Computed values

We ran r2SCAN on Hf$_2$FePtSb$_2$ (#122) and found that its volume is 20 Å³/atom.

We ran PET-OMAD-S (machine-learned potential) on Mg$_5$La$_6$Ag (#65) (remark: doubtful: it relaxed to a cell whose proportions differ from the given one's by over 8%) and found that its volume is 29 Å³/atom.

We ran GAM on MoSi$_3$C$_4$ (#42) and found that its volume is 11 Å³/atom.

When Cs$_2$NbCl$_4$Br$_2$ (#139) is calculated with r2SCAN, the volume is 33 Å³/atom.

When Ag$_2$In$_2$SeTe$_3$ (#5) is calculated with r2SCAN, the volume is 32 Å³/atom.

We ran HSE06 on Zr$_4$Ta$_4$Rh (#139) and found that its volume is 19 Å³/atom.

We ran HSE06 on SrYAu2Zn2 (C2/m) and found that its volume is 23 Å³/atom.

When PtPd$_2$Te$_6$ (#148) is calculated with PET-MAD-S 1.6 (machine-learned potential), the volume is 26 Å³/atom.

When Mg$_2$ZnV$_2$O$_8$ (#12) is calculated with HSE06, the volume is 11 Å³/atom.

We ran r2SCAN on SrYGa$_4$ (#119) and found that its volume is 23 Å³/atom.

We ran r2SCAN on Hg$_4$Pd$_5$ (#139) and found that its volume is 18 Å³/atom.

We ran PBEsol on RbZnI$_3$ (#12) and found that its volume is 41 Å³/atom.

We ran SevenNet-0 (machine-learned potential) on CaAu$_3$Zn$_3$ (#176) and found that its volume is 19 Å³/atom.

When NbPtCu$_2$Ni$_2$ (#44) is calculated with SevenNet-0 (machine-learned potential), the volume is 13 Å³/atom.

When ZrRu$_2$Ge$_2$ (#139) is calculated with MS-PBEl, the volume is 17 Å³/atom.

When Hf$_6$MnZn$_5$ (#71) is calculated with SevenNet-l3i5 (machine-learned potential), the volume is 18 Å³/atom.